Computed values

| Crystal | Symmetry | Method | Remark | Energy of formation [eV/atom] |
|---|---|---|---|---|
| CsLaS2 | P63/mmc | MACE-MPA-0 (machine-learned potential) | - | -1.90 |
| CdHg3Zn4Se8 | P3m1 | DFT (LDA) | doubtful: it includes the strain energy of another functional's geometry | -0.44 |
| TlInF6 | R-3 | DFT (LDA) | - | -2.46 |
| TaCu | Cmcm | DFT-r2SCAN | - | 0.12 |
| Cd2HgS3 | Imm2 | MACE-MPA-0 (machine-learned potential) | - | -0.47 |
| MgNiSn2O6 | R3 | DFT-PBEsol | - | -1.69 |
| Cr2FeGaN | P4/mmm | rMS-RPBEl | doubtful | -0.12 |
| TaCu2 | I4/mmm | DFT-HSE06 | - | 0.17 |